First-principles data

We ran HSE06 on r²SCAN geometries on an In atom (bonded to 6 O and 1 H; to 6 O without the defect; 2.14 Å from the defect) at an O vacancy holding one H (charge +1; as H on metal; the missing O was bonded to 3 In and 1 Ga; nearest metals In at 2.1 Å, Ga at 2.2 Å, In at 2.2 Å, In at 2.5 Å and In at 3.4 Å) in amorphous In-Ga-O with In:Ga = 3:1 (remark: such values missed their lab check, which had only other elements; a learned potential made the glass) and found that its C_Q (e²qQ/h) of ¹¹⁵In is 129 MHz.